Computed values

When a Ga atom (bonded to 4 O; 3.93 Å from the defect) at an O vacancy holding two H (charge 0; as two H on metals; the missing O was bonded to 1 Ga and 2 Zn; nearest metals Zn at 1.7 Å, Ga at 2.2 Å, Zn at 2.6 Å, Zn at 3.3 Å and Ga at 3.7 Å) in amorphous InGaZnO4 of low density (5.53 g/cm³) is calculated with r²SCAN (remark: such values missed their lab check; a learned potential made the glass; includes a lasting rearrangement of the glass), the nuclear quadrupole coupling constant C_Q of ⁷¹Ga is -18.8 MHz and the quadrupolar asymmetry parameter ηQ is 0.63.